Calculated properties

[r2SCAN on HSE06 geometries] alpha-quartz SiO2, silicon-site osmium, charge +2, spin 1, about C2 symmetry, nucleus: O with 2 Si at 1.59 to 1.64 Å, 3.52 Å from the atom with the most spin, mean of 2 alike (remark: the ground state is unsure; in a test radical the isotropic part was over 25% off the all-electron value): ¹⁷O A_iso = -0.82 MHz, electron–nuclear dipolar coupling constant T for ¹⁷O (A∥ = A_iso + 2T) = -0.52 MHz
[rev-vdW-DF2//r2SCAN+rVV10] Si(111) slab with Br surface coverage of 15.6 atoms per square nanometre, built from the bare (2×2) surface with adatoms and rest atoms, reaction HBr(g) → Br(surface) + 1/2 H2(g), 1.53 nm² cell (remark: r2SCAN+rVV10 missed its lab check on metals; a rebuilt layer, which a real surface needn't reach): average reaction energy from zero to this coverage = -0.99 eV
[LAK on r2SCAN+rVV10 geometries] HfS2 (P-3m1) with Br on 5.56% of the S sites (1.7×10²¹ cm⁻³), bulk layered crystal, periodic array of neutral dopants, at the undoped r2SCAN+rVV10 lattice, no spin-orbit coupling (remark: the same calculation in HSE06 missed its lab check): m*_opt ∥ c (undoped host, rigid bands, same n) = 8.10 m0, free-carrier optical mass for light polarized perpendicular to c (rigid-band host, equal electron concentration) = 0.517 m0
[rev-vdW-DF2] reaction Ir(EtCp)(cod)* → Ir(cod)* + (EtCp)* on Ir(100), cod: 1,5-cyclooctadiene (remark: this method missed its lab check; DFT didn't follow the whole path): activation barrier relative to the adsorbed reactant = 0.15 eV, Ea,app (from the gas-phase reactant) = -1.66 eV
[HSE06 ΔSCF on r2SCAN+rVV10 geometries] hydroxylated (001) surface of anatase TiO2 with 4.7 terminal OH groups per nm², C atom (in C9H21O6Ti; bonded to 3 H and C; one of 6 alike) of the adsorbed product of the step O-Ti(OiPr)3* + O3 → O-Ti(OiPr)2(OCMe2-OOOH)* (earlier: Ti(OiPr)4 binds at O-H and loses OiPr as iPrOH), coverage 0.78 per nm² (remark: not checked against measurements; the real surface's full reconstruction is left out; the product may have lower forms): core-level C 1s binding-energy shift (relative to C bonded to 3 H and C in gaseous Ti(OiPr)4) = -0.22 eV
[r2SCAN+rVV10 on rescaled rev-vdW-DF2 geometries] interstitial O beneath the TiN(100) surface, the most weakly bound atom of an adsorbed layer of 5.6 O atoms/nm² (4 per cell), with the others left on the surface, most stable site 2.15 to 4.3 Å deep (remark: the same calculation in rev-vdW-DF2 missed its lab check on pure metals; metastable, as a structure with a displaced host atom lies over 1 eV lower; reference state: metastable, as a structure with a displaced host atom lies lower): E_rel with respect to O_ads = 3.45 eV
[HSE06 ΔSCF on r2SCAN+rVV10 geometries] pristine p(2×2)-reconstructed Ge(100) with buckled dimers, C atom (in C4H13N2Si; bonded to 3 H and N; one of 4 alike) of the adsorbed product of the step SiH(NMe2)3 → SiH(NMe2)2* + NMe2*, coverage 0.78 per nm² (remark: its lab check passed, but had no case like this; the product may have lower forms): C 1s BE (vs. E_vac of the adsorbate-free surface, one-point calibration to experiment) = 290.78 eV
[rev-vdW-DF2] the reaction ScCp2Cl* → Sc(cyclo[CCHCHCHCH])CpCl* + H* on Sc/Si-terminated ScSi(010) (axes c < a < b) (remark: this method missed its lab check): activation barrier relative to the adsorbed reactant = 0.63 eV, Ea,app (from the gas-phase reactant) = -1.83 eV
[DD-r2SCAN] monoclinic HfO2 (P21/c), indium–nitrogen complex (In_Hf–N_O), in its lowest form at each charge (remark: the supercell may bias an open shell's anisotropy; not checked against measurements): dΔE_f/dε for (001) in-plane biaxial strain (positive in tension), q = +3, εF = 0 at the VBM = -46 meV/%, strain sensitivity of the charged-state formation energy at the VBM, q = +3, uniaxial tensile stress along [100], signed per unit tensile strain = -36 meV/%
[LAK on r2SCAN geometries] amorphous oxide of In and Zn in the atomic ratio 1:5, Zn atom (bonded to 4 O; 3.27 Å from the defect) at an O vacancy holding two H (charge 0; as two H on metals; the missing O was bonded to 2 In and 2 Zn; nearest metals Zn at 2.1 Å, Zn at 2.1 Å, In at 2.2 Å, In at 2.8 Å and Zn at 3.2 Å) (remark: such values missed their lab check; a learned potential made the glass): C_Q (e²qQ/h) of ⁶⁷Zn = 19.6 MHz
[LDA] bilayer of α-In2Se3-type Ga2Te3 (fourfold side up) on α-In2Se3-type Ga2Te3 (fourfold side down) in AbBcA AbCcA stacking, sites lettered from the bottom, anions in capitals (remark: not checked against measurements; rough, as the gap is nearly or fully closed; a layer's own planes slip at some shifts, so it may keep its form only by symmetry; a layer's own planes begin to slip between the stable stackings): energy above the AbBcA BcAaB stacking = 152.55 meV per unit cell
[CCSD(T) with measured sublimation enthalpies and rev-vdW-DF2's formation energy of the solid] the reaction 7/3 AlH3(N(CH3)3)(g) + 1/4 [CuCl]4(g) → CuAl2(s) + 1/3 AlCl3(g) + 7/3 N(CH3)3(g) + 7/2 H2(g): ΔH(298 K) of reaction = -1.06 eV